Computed values

- CsCl-type TlI in Pm-3m: vdW-DF-cx formation enthalpy -0.61 eV atom⁻¹ [experimental value: TlI (Cmcm): formation enthalpy -29.6 kcal/mol (single crystal, 298 K)]
- rhodochrosite (MnCO3) in R-3c: DFT (r2SCAN) formation enthalpy -1.74 eV atom⁻¹ [experimental value: formation enthalpy -894.1 kJ/mol (rhodochrosite, 298.15 K)]